epitaxial Ir film lattice-matched in plane to the bare ZrN(100) substrate | rev-vdW-DF2 (remark: the same calculation in r2SCAN+rVV10 missed its lab check on wetting) | film growth energy per atom for ML 1 with unstrained bulk metal as the reference (negative sign = wetting) 1.52 eV | change in surface free energy from the first ML at 0 K, with the metal chemical potential set to the bulk metal 2.33 J/m² | monolayer binding energy per adatom, relative to atoms in vacuum, for the first ML (> 0 if bound) 6.19 eV